[r2SCAN ΔSCF] hexagonal GaN, Ca at the Ga position neighboring B at the Ga position, charge -1, atom: Ca with 5 N at 2.22 to 2.89 Å, part of the defect (remark: such values missed their lab check, which had only other elements): Ca 2p XPS chemical shift vs. Ca on the Ga site (q = -1) = 0.40 eV, initial-state component of the Ca 2p XPS chemical shift, referenced to calcium substituting for gallium in the -1 charge state = 0.40 eV, core-hole screening contribution to the Ca 2p binding-energy shift with respect to substitutional Ca_Ga with charge -1 = 0.00 eV